Simulation summary

1. tetragonal AIS, bismuth atom occupying a sulfur lattice site, on 1 of 16 sublattice sites: HSE computed widest gap near the Fermi level 0.965 eV, computed gap between filled and empty levels 0.965 eV, net spin moment of the cell 1 μB, largest spin moment on one atom 0.326 μB; vs measured: undoped AgInS2 (chalcopyrite, I-42d): band gap = 1.9 eV (direct, at unspecified low temperature, electroreflectance)
2. HfSn3S5Se3 (space group Pm, #6), lead atom occupying a tin lattice site (site 2 of 3), on 1 of 9 sublattice sites: DD-PBE0 computed widest gap near the Fermi level 1.122 eV, computed gap between filled and empty levels 1.122 eV
3. WMo3S4Se4 (space group P-6m2, #187): DD-PBE0 computed widest gap near the Fermi level 1.048 eV, computed gap between filled and empty levels 1.048 eV
4. Ruddlesden-Popper Ba2ZrO4: GW (G0W0@r2SCAN) computed widest gap near the Fermi level 4.644 eV, computed gap between filled and empty levels 4.644 eV
5. Cd4Se3Te (space group Pm): CAM-B3LYP+SOC computed widest gap near the Fermi level 3.351 eV, computed gap between filled and empty levels 3.351 eV
6. pyrochlore calcium pyroantimonate, neutral missing antimony atom, simulation box of 44 atoms: HSE computed widest gap near the Fermi level 1.303 eV, computed gap between filled and empty levels 0.000 eV, net spin moment of the cell 5 μB, largest spin moment on one atom 0.637 μB; vs measured: undoped Ca2Sb2O7 (weberite, Imma): band gap = 3.9 eV
7. chalcopyrite cadmium germanium diarsenide (space group I-42d, #122): HSEsol computed widest gap near the Fermi level 0.339 eV, computed gap between filled and empty levels 0.339 eV; vs measured: band gap = 0.53 eV
8. Pb3CdSe3Te (space group R3m, #160): BLYP computed widest gap near the Fermi level 0.825 eV, computed gap between filled and empty levels 0.825 eV
9. K2CaCdSb2 (space group P-4m2, #115): r2SCAN+D4 computed widest gap near the Fermi level 1.150 eV, computed gap between filled and empty levels 1.150 eV
10. wurtzite-stannite Cu2HgGeS4, tellurium atom occupying a sulfur lattice site (site 2 of 3), on 1 of 16 sublattice sites: r²SCAN computed widest gap near the Fermi level 0.250 eV, computed gap between filled and empty levels 0.250 eV; vs measured: undoped Cu2HgGeS4 (high-temperature orthorhombic, Pmn21): band gap = 1.6 eV
11. LiBaOH (space group P4/nmm, #129): DSH computed widest gap near the Fermi level 4.295 eV, computed gap between filled and empty levels 4.295 eV
12. cubic perovskite TlMnCl3 (space group Pm-3m): HSE12s computed widest gap near the Fermi level 5.267 eV, computed gap between filled and empty levels 5.267 eV, largest spin moment on one atom 4.614 μB; vs measured: TlMnCl3 (phase not stated): ordered moment = 4.7 μB (for Mn, 4.2 K, neutron diffraction)